Computed values

formula, space group, method, calculated least direct gap [eV], calculated band gap with spin-orbit coupling [eV]
InCdAgSe₃, #9, HSE, 0.91, 0.86